Calculated properties

Compound & Space group & Theory & Electron occupation of the 6d subshell per plutonium atom & Occupied Pu 6d band centre relative to the VBM [eV] & Electron occupation of the 5f subshell per plutonium atom & Occupied Pu 5f band centre relative to the VBM [eV] & Electron occupation of the 2p subshell per oxygen atom & Occupied O 2p band centre relative to the VBM [eV] \\
\hline
monoclinic Na5PuO5 & C2/m, No. 12 & r2SCAN+U & 1.7 & -2.87 & 4.7 & -1.34 & 5.0 & -1.85 \\